Formula  Space group  System  Method  Remark  Result
rhombohedral PbSi4C5  R3m  +2.4% biaxial strain in the (0001) plane, other dimensions held  PBE+D3  -  mean electron mass 0.30 electron masses
Zn2SeTe  -  two-dimensional structure, on the lattice of Sn2SeTe  GGA-PBEsol  doubtful: a control may not isolate what it is meant to, or may not be quite as described  mean electron mass 0.36 electron masses
rhombohedral SnRuAs2  R3m  -  MACE-MPA-0 (machine-learned potential)  -  volume 23.6 Å³ per atom
rhombohedral Ni3Al4  R-3m  +4.5% shear strain between [0001] and [1-100]  PET-MAD-S 1.6 (machine-learned potential)  -  energy relative to the unstrained cell 6.435 meV/atom; shear stress 3.571 GPa